FeSiO3 (P21/c): theory against experiment

Bulk modulus: calculated: r2SCAN meta-GGA 97 GPa | lab: 100 GPa (clinoferrosilite P21/c, isothermal, pressure derivative fixed at 4.3)
Formation energy: calculated: r2SCAN+rVV10 -2.354 eV/atom; r2SCAN+U -2.478 eV/atom; r2SCAN meta-GGA -2.315 eV/atom | lab: -2387.2 kJ/mol for Fe2Si2O6, or -2.4742 eV/atom (formation enthalpy, clinoferrosilite, 298 K); -1195.1 kJ/mol, or -2.4772 eV/atom (formation enthalpy, clinoferrosilite, 298.15 K); -286 kcal/mol, or -2.48 eV/atom (formation enthalpy, clinoferrosilite)
Density: calculated: r2SCAN meta-GGA 4.01 g/cm³; r2SCAN+rVV10 4.07 g/cm³; r2SCAN+U 3.97 g/cm³ | lab: 4.068 g/cm³ (clinoferrosilite, 298 K); 3.9 g/cm³ (clinoferrosilite); 4.005 g/cm³ (clinoferrosilite, 298 K, X-ray diffraction)